We ran a learned potential, harmonic, on a structure that the potential relaxed and DFT didn't on trigonal N2 Sr1 Tc2 in P-3m1 (element: Tc) and found that its lowest Γ-point optical phonon frequency from a machine-learned potential (negative if imaginary) is 141 cm-1, its highest Γ-point phonon frequency without LO-TO splitting (machine-learning potential) is 652 cm-1, its phonon ω_min over cell-doubling q (ML potential, < 0 if imaginary) is 84 cm-1, its imaginary soft-mode frequency from an ML potential (most negative value, 0 if none) is 0 cm-1, its maximum phonon frequency (machine-learning potential) is 654 cm-1 and its average phonon frequency from a machine-learning interatomic potential is 323 cm-1.

When hexagonal Cd1 P1 Rb1 in P6_3/mmc is calculated with a learned potential, harmonic, on a structure that the potential relaxed and DFT didn't, the lowest Γ-point optical phonon frequency from a machine-learned potential (negative if imaginary) is 49 cm-1, the highest Γ-point phonon frequency without LO-TO splitting (machine-learning potential) is 283 cm-1, the phonon ω_min over cell-doubling q (ML potential, < 0 if imaginary) is 30 cm-1, the imaginary soft-mode frequency from an ML potential (most negative value, 0 if none) is 0 cm-1, the maximum phonon frequency (machine-learning potential) is 333 cm-1 and the average phonon frequency from a machine-learning interatomic potential is 134 cm-1.

When NaAlF4 in Pnma is calculated with a learned potential, harmonic, on a structure that the potential relaxed and DFT didn't, the lowest Γ-point optical phonon frequency from a machine-learned potential (negative if imaginary) is 52 cm-1, the highest Γ-point phonon frequency without LO-TO splitting (machine-learning potential) is 755 cm-1, the phonon ω_min over cell-doubling q (ML potential, < 0 if imaginary) is 12 cm-1, the imaginary soft-mode frequency from an ML potential (most negative value, 0 if none) is 0 cm-1, the maximum phonon frequency (machine-learning potential) is 801 cm-1 and the average phonon frequency from a machine-learning interatomic potential is 330 cm-1.

When tetragonal Au2 Lu1 in I4/mmm is calculated with a learned potential, harmonic, on a structure that the potential relaxed and DFT didn't, the lowest Γ-point optical phonon frequency from a machine-learned potential (negative if imaginary) is 90 cm-1, the highest Γ-point phonon frequency without LO-TO splitting (machine-learning potential) is 139 cm-1, the phonon ω_min over cell-doubling q (ML potential, < 0 if imaginary) is 38 cm-1, the imaginary soft-mode frequency from an ML potential (most negative value, 0 if none) is 0 cm-1, the maximum phonon frequency (machine-learning potential) is 154 cm-1 and the average phonon frequency from a machine-learning interatomic potential is 95 cm-1.

We ran a learned potential, harmonic, on a structure that the potential relaxed and DFT didn't on hexagonal trifluoramine oxide (NOF3) in P6_3mc and found that its lowest Γ-point optical phonon frequency from a machine-learned potential (negative if imaginary) is 41 cm-1, its highest Γ-point phonon frequency without LO-TO splitting (machine-learning potential) is 1761 cm-1, its phonon ω_min over cell-doubling q (ML potential, < 0 if imaginary) is 12 cm-1 and its maximum phonon frequency (machine-learning potential) is 1806 cm-1.

When rhombohedral Cu1 Te3 Tl2 Y1 in R3m (element: Cu) is calculated with PET-OMAD, harmonic (on a structure that the potential relaxed and DFT didn't), the lowest Γ-point optical phonon frequency from a machine-learned potential (negative if imaginary) is 35 cm-1, the highest Γ-point phonon frequency without LO-TO splitting (machine-learning potential) is 197 cm-1, the phonon ω_min over cell-doubling q (ML potential, < 0 if imaginary) is 20 cm-1, the imaginary soft-mode frequency from an ML potential (most negative value, 0 if none) is 0 cm-1, the maximum phonon frequency (machine-learning potential) is 210 cm-1 and the average phonon frequency from a machine-learning interatomic potential is 87 cm-1.

When trigonal C3 Pd1 Sr2 in P3m1 is calculated with a learned potential, harmonic, on a structure that the potential relaxed and DFT didn't, the lowest Γ-point optical phonon frequency from a machine-learned potential (negative if imaginary) is 35 cm-1, the highest Γ-point phonon frequency without LO-TO splitting (machine-learning potential) is 1439 cm-1, the phonon ω_min over cell-doubling q (ML potential, < 0 if imaginary) is 14 cm-1, the imaginary soft-mode frequency from an ML potential (most negative value, 0 if none) is 0 cm-1, the maximum phonon frequency (machine-learning potential) is 1470 cm-1 and the average phonon frequency from a machine-learning interatomic potential is 481 cm-1.

When tetragonal Ca1 Ge1 Na2 O4 in I-42m is calculated with a learned potential, harmonic, on a structure that the potential relaxed and DFT didn't, the lowest Γ-point optical phonon frequency from a machine-learned potential (negative if imaginary) is 94 cm-1, the highest Γ-point phonon frequency without LO-TO splitting (machine-learning potential) is 729 cm-1, the phonon ω_min over cell-doubling q (ML potential, < 0 if imaginary) is -108 cm-1, the imaginary soft-mode frequency from an ML potential (most negative value, 0 if none) is -108 cm-1 and the maximum phonon frequency (machine-learning potential) is 795 cm-1.

We ran a learned potential, harmonic, on a structure that the potential relaxed and DFT didn't on tetragonal P1 Pd1 Se4 Tl1 in P4_2/mcm (element: Tl) and found that its lowest Γ-point optical phonon frequency from a machine-learned potential (negative if imaginary) is 4 cm-1, its highest Γ-point phonon frequency without LO-TO splitting (machine-learning potential) is 492 cm-1, its phonon ω_min over cell-doubling q (ML potential, < 0 if imaginary) is -13 cm-1 and its maximum phonon frequency (machine-learning potential) is 494 cm-1.

When orthorhombic Br2 N2 Nb1 Ta1 in Pmm2 is calculated with PET-MAD, harmonic, on a structure that the potential relaxed and DFT didn't, the lowest Γ-point optical phonon frequency from a machine-learned potential (negative if imaginary) is 71 cm-1, the highest Γ-point phonon frequency without LO-TO splitting (machine-learning potential) is 630 cm-1, the phonon ω_min over cell-doubling q (ML potential, < 0 if imaginary) is -82 cm-1, the imaginary soft-mode frequency from an ML potential (most negative value, 0 if none) is -82 cm-1 and the maximum phonon frequency (machine-learning potential) is 667 cm-1.

We ran PET-MAD, harmonic (on a structure that the potential relaxed and DFT didn't) on rhombohedral Bi2 Ge1 Se4 in R-3m and found that its lowest Γ-point optical phonon frequency from a machine-learned potential (negative if imaginary) is 31 cm-1, its highest Γ-point phonon frequency without LO-TO splitting (machine-learning potential) is 185 cm-1, its phonon ω_min over cell-doubling q (ML potential, < 0 if imaginary) is 13 cm-1, its imaginary soft-mode frequency from an ML potential (most negative value, 0 if none) is 0 cm-1, its maximum phonon frequency (machine-learning potential) is 199 cm-1 and its average phonon frequency from a machine-learning interatomic potential is 98 cm-1.

We ran a learned potential, harmonic, on a structure that the potential relaxed and DFT didn't on tetragonal Ga4 In1 in I4/mmm and found that its lowest Γ-point optical phonon frequency from a machine-learned potential (negative if imaginary) is -39 cm-1, its highest Γ-point phonon frequency without LO-TO splitting (machine-learning potential) is 231 cm-1, its phonon ω_min over cell-doubling q (ML potential, < 0 if imaginary) is -12 cm-1, its imaginary soft-mode frequency from an ML potential (most negative value, 0 if none) is -39 cm-1 and its maximum phonon frequency (machine-learning potential) is 240 cm-1.